DFT results

Formula, Space group, Case, Theory, Result
niobium ruthenium germanide NbRu3Ge2, "P4/mmm, #123", "neutral missing ruthenium atom (13-fold site), 24-site supercell", HSE06, density of states within about 0.4 eV of the Fermi energy 0.480 states/eV per atom
ThOPo, "P4/nmm, #129", -, r²SCAN+D3(BJ), electron band mass 0.46 m0
potassium mercury chloride K2HgCl4, "C2/m, #12", "(010) surface, film 6.2 angstroms in thickness", PBEsol, surface energy 0.19 J m-2
TiAl3-type Pd3In, I4/mmm, "Sn substituting for In, 1 in 8", r²SCAN, energy of substitution -0.04 eV